Formula	Space group	Case	Functional	Remark	Result
antipolar Pbca phase of Hf₀.₅Zr₀.₅O₂ with La substituted on 6.25% of the cation sites and 1.56% of the O sites vacant for charge compensation	-	Hf₁₅Zr₁₅La₂O₆₃ SQS supercell, one configuration, matched to the polar phase's (001) plane at -2% biaxial strain, own lowest-energy orientation	DFT-LDA	not checked against measurements	shortest pseudocubic lattice parameter 4.922 Å; intermediate pseudocubic lattice parameter 5.121 Å; long-axis lattice parameter of the pseudocubic cell 5.231 Å
the gas-phase ion-pair formation e⁻ + Rh(acac)2 → Rh(acac)⁺ + acac⁻ + e⁻	-	acac: acetylacetonato	ωB97M-V//ωB97X-D3(BJ)	not checked against measurements	reaction threshold energy from thermochemistry at 0 K 8.21 eV
reaction Ru(EtCp)(dmpd)* → Ru(cyclo[C(CHCH3)CHCHCHCH])(dmpd)* + H* on Ru(0001) precovered with 10.1 H per nm²	-	1.59 nm² cell, dmpd: 2,4-dimethylpentadienyl	rev-vdW-DF2	this method missed its lab check on clean surfaces' barriers; the search may have missed a lower arrangement of the layer	reaction barrier measured from the adsorbed reactant 0.51 eV; ETS(covered) − ETS(clean), both relative to the gas phase 0.39 eV
F on O's site in amorphous InGaZnO4	-	at an O site originally bonded to Ga at 1.83 Å, Zn at 1.93 Å, Zn at 1.96 Å, Fermi level at the conduction band minimum, against ½F2 and ½O2	HISS	a learned potential made the glass; not checked against measurements; one site in one model	formation energy of the defect in the +1 charge state -0.59 eV
amorphous mixed oxide of indium, gallium and zinc in the atomic proportions 1:3:2	-	Ga atom (neighbours O at 1.82, 1.92 and 1.95 Å; H at 1.95 Å; nearest metal Zn at 2.70 Å; 1.69 Å from the defect) with the most spin in its sphere at an O vacancy holding one H (charge 0; as H on metal; the missing O was bonded to 2 Ga and 1 Zn; nearest metals Ga at 1.7 Å, Zn at 1.9 Å, Ga at 1.9 Å, Ga at 2.9 Å and Zn at 3.5 Å)	HSE06 on r2SCAN geometries	not checked against measurements; a learned potential made the glass; this method's Ga and In couplings were 30 to 70% too small in two measured radicals; the isotropic part lacks core polarization; this form is never the stable one in HSE06	A_iso(⁶⁹Ga) 2351 MHz; smallest-magnitude principal value of the ⁶⁹Ga hyperfine tensor 2281 MHz; gallium-69 principal hyperfine parameter A of intermediate magnitude 2285 MHz; ⁶⁹Ga hyperfine coupling Azz (largest-magnitude principal value) 2487 MHz
Si(111), with one H on each top Si atom	-	etch step (*Si)3Si• + Br2(g) → (*Si)3SiBr + Br(g) (the dangling bond taking Br from Br2), 1.15 nm² cell	RPBE//r2SCAN+rVV10	not checked against measurements	desorption energy E_des of the volatile product 0.23 eV
first transition state in the aqueous cleavage of the Al-N bond of [Al(OH)3-NH2]⁻ (a cluster model of AlN in an alkali) by H2O2 (keeping its O-O bond)	-	3 further explicit waters, etchant at 1 mol/L, a path on which the metal first binds the new group; at this point: Al-O forms	ωB97M-V/SMD//B3LYP-D4	-	Wiberg index of the scissile Al–N bond to the leaving group 0.38; IAO net charge q(Al) of the central atom 1.49 e; intrinsic atomic orbital (IAO) charge of the departing nitrogen -0.81 e; WBI of the forming Al–O bond 0.10
formation of [SiO(C₂H₅O₂)(OH)₂]⁻ and H₂O from [SiO(OH)₃]⁻ and C₂H₆O₂ in aqueous media	-	ligand, in any protonation state: ethylene glycol	ωB97M-V/SMD//B3LYP-D4 with no outer waters	not checked against measurements, and ωB97M-V/SMD's mean absolute error on binding constants is 8.1 log units	common logarithm of the reaction equilibrium constant at 25 °C 0.0; standard reaction Gibbs energy at 25 °C 0.1 kJ mol⁻¹
gaseous ZrCl3(OiPr)	-	name: trichloro(isopropoxo)zirconium	ωB97M-V//ωB97X-D3(BJ)	-	Zr 4d character of the added electron's orbital in the geometry-optimised anion 69 %; Zr 5s character of the added electron's orbital in the geometry-optimised anion 13 %; Cl 3p character of the added electron's orbital in the geometry-optimised anion 10 %; excess-electron MO fraction outside the free atoms' occupied AO shells (optimized anion) 7 %; root-mean-square orbital radius r_rms of the excess electron (relaxed anion) 1.7 Å
the reaction Mo(CH3)Br3* + H* → MoBr3* + CH4* on Mo(110)	-	-	RPBE//rev-vdW-DF2	the path may rise further; only an estimate, as no saddle converged; a reactant or product has no intact minimum	activation energy Ea (reference: reactants adsorbed separately) 0.90 eV
the reaction CH* + O* → OH* + C* on Rh(211)	-	-	rev-vdW-DF2	this method missed its lab check	activation energy Ea (reference: reactants adsorbed separately) 1.02 eV
the reaction CH3NCCH2* → CH2CNCH2* + H* on Si-terminated NiSi2(111)	-	-	optB88-vdW//rev-vdW-DF2	not checked against measurements	surface reaction energy ΔE, each adsorbate in its own cell 0.71 eV
silicon-doped InP (F-43m) with a dopant concentration of 6.1×10²⁰ atoms/cm³ (3.12% of the indium replaced)	-	regular array of uncharged dopant atoms, r2SCAN+rVV10-optimized cell of the undoped host, spin-orbit effects omitted	HSE06 on r2SCAN geometries	this method missed its lab check; the sampled k-points may miss some valleys	electron optical effective mass 0.283 m0; intraband plasma frequency 1.73 eV
gaseous In2(C4H10N2O2)(Me)4 (C4H10N2O2 has SMILES CN([O-])CCN(C)[O-])	-	from the crystal with space group Pbcn, 4 formula units per primitive cell, hypothetical packing copied from the Ga analogue	rev-vdW-DF2	-	dipole moment magnitude 3.32 D; average indium–oxygen bond length 2.153 Å; average indium–carbon bond length 2.169 Å; average indium–nitrogen bond length 2.330 Å
acetic acid adsorbed on hydroxylated bixbyite In2O3(111), with 3.4 bridging OH per nm²	-	coverage 0.56 × 10¹⁴ cm⁻², molecular state	RPBE-D3//r2SCAN+rVV10	not checked against measurements; at best metastable, as a reacted form is lower in r2SCAN+rVV10	Ead (negative values indicate attraction to the surface) -0.30 eV
gaseous CrS2	-	name: chromium disulfide	B2GP-PLYP-D3(BJ)//ωB97X-D3(BJ)	not checked against measurements; the double hybrid and the other functionals disagree; an electronic state is unsure; spin-contaminated	vertical EA 3.79 eV
reaction WF₅(SH)(g) + e⁻ → WF₄(SH)⁻(g) + F(g)	-	-	ωB97M-V//ωB97X-D3(BJ)	not checked against measurements; a ground state's spin is unsure	reaction threshold energy from thermochemistry at 0 K 1.98 eV
loss of one H atom from adsorbed 2,4-pentanedionate to give CH₃C(O)CHC(CH₂)O(a) and H(a) on Co(0001)	-	acac: acetylacetonate	RPBE//rev-vdW-DF2	-	reaction barrier measured from the adsorbed reactant 1.02 eV
gaseous TiCl3(NCO)⁺	-	doublet, cation of: trichloro(isocyanato)titanium	ωB97X-D3(BJ)	-	∠(Cl–Ti–N)_max 109 °
Mo on Ta's site in amorphous Ta50C25N25	-	mean over sites	r2SCAN meta-GGA	not checked against measurements; a learned potential made the glass; sites were chosen for an easy hop of the host's atom	binding energy to a neighboring Ta vacancy (positive = attractive) -0.19 eV
bare Cu(110)	-	etch step XeF2(g) → F (on 2 Cu) + XeF (on 2 Cu) (XeF2 breaking its Xe-F bond), 1.08 nm² cell	r2SCAN+rVV10	not checked against measurements; no saddle was found	activation barrier relative to the initial state 0.00 eV
polar orthorhombic HfO₂	#29	substitutional Ta impurity at the Hf site (Ta(Hf)), total spin moment of 0 μB in the -3 charge state and 1 μB in the -4 charge state	HISS	such values missed their lab check	emission FWHM at 0 K for hole capture in charge state -4 0.40 eV
HfSiO4	I41/amd	C on O's site	r2SCAN meta-GGA	the spin is unsure	m_loc(C), q = -1, PAW-sphere projection 0.36 μB
Ru substituted at the Ta position in non-crystalline Ru₃₇Ta₃₇N₂₆	-	average over sites	RPBE on r2SCAN geometries	not checked against measurements; a learned potential made the glass; only 2 sites gave a value	E_sub (vs. bulk Ru and bulk Ta) 2.17 eV